LDA gives aluminum replacing gallium in Zr₂InGa₂ (P4/mbm, No. 127) (1 out of 12) (remark: doubtful: it includes the strain energy of another functional's geometry) a substitution energy of 0.39 eV.

TASK predicts that Zr₂IBr₅ (Amm2, No. 38) has a calculated widest gap near the Fermi level of 1.543 eV and a calculated gap between filled and empty levels of 0.814 eV.